1. amorphous 51ZnO·30GeO$_2$·19WO$_3$: r²SCAN+rVV10 (remark: a learned potential made the glass; this method failed its lab check; its conductivities tend to be low) Allen–Feldman thermal conductivity κ$_{AF}$ at T = 600 K 0.721 W/m-K
2. a-Ga$_{29}$Ge$_{38}$Se$_{33}$: r²SCAN+rVV10 (remark: a learned potential made the glass; this method failed its lab check; its conductivities tend to be low) Allen–Feldman thermal conductivity κ$_{AF}$ at T = 100 K 0.252 W/m-K, Allen–Feldman thermal conductivity κ$_{AF}$ at T = 150 K 0.279 W/m-K, Allen–Feldman thermal conductivity κ$_{AF}$ at T = 200 K 0.291 W/m-K, Allen–Feldman thermal conductivity κ$_{AF}$ at T = 250 K 0.297 W/m-K, Allen–Feldman thermal conductivity κ$_{AF}$ at T = 400 K 0.305 W/m-K, Allen–Feldman thermal conductivity κ$_{AF}$ at T = 500 K 0.306 W/m-K
3. amorphous Sb18Si7Te70Se5: r²SCAN+rVV10 (remark: a learned potential made the glass; this method failed its lab check; its conductivities tend to be low) Allen–Feldman thermal conductivity κ$_{AF}$ at T = 600 K 0.138 W/m-K
4. amorphous 37.9Ta$_2$O$_5$·62.1HfO$_2$: r²SCAN+rVV10 (remark: a learned potential made the glass; this method failed its lab check; its conductivities tend to be low) Allen–Feldman thermal conductivity κ$_{AF}$ at T = 600 K 0.861 W/m-K